Simulation summary

amorphous SiO2 (densified), one triplet O2 molecule, at one cell's bottleneck, in a ring of 9 Si and 9 O atoms, centred 2.08 Å from the nearest atom of the undisturbed glass, closest contact O to O 2.34 Å
functional: PBE0-D3(BJ) on r²SCAN+rVV10 geometries
remark: not checked against measurements; the glass is a bond-switching model; the search can miss sites where the gas takes an electron or reacts; a lower path may be missing
permeation barrier (highest point on the lowest-barrier path through the glass, relative to the free gas): 1.77 eV
migration barrier from the lowest-energy site to the highest saddle point on the most favorable path through the glass: 1.70 eV